crystal & symmetry & theory & remark & result \\
\hline
MgSn3 & I4/mmm & AM05 & doubtful: it includes the strain energy of another functional's geometry & formation energy -0.07 eV/atom \\
Pb$_{4}$MgSe$_{2}$Te$_{3}$ & R3m & r2SCAN & - & lowest optical phonon frequency at Γ (imaginary shown as negative) 29.83 1/cm \\
lead zinc selenide (PbZnSe$_{2}$) & Pmn2$_{1}$ & HISS & - & calculated E$_{gap}$ 1.98 eV \\
MgHg2Zn2O5 & R3m & HLE17 & - & calculated lowest direct band-gap energy E$_{dir}$ 0.316 eV \\
SrZrN2 & R-3m & LDA & doubtful: the gap is so narrow that the bands may be crossed or inverted & calculated E$_{gap}$ 0.13 eV \\
Ti2Pt2S3Se5 & Pm & optB86b-vdW & doubtful: it includes the strain energy of another functional's geometry & formation energy -0.81 eV/atom \\
ordered CrGeS$_{0.5}$Te$_{1.5}$ & R3m & PBEsol & without LO-TO splitting & highest Γ-point phonon frequency 202 1/cm \\
Pb$_{2}$ZnSSe$_{2}$ & Imm2 & AM05 & - & bulk elastic modulus 32 GPa \\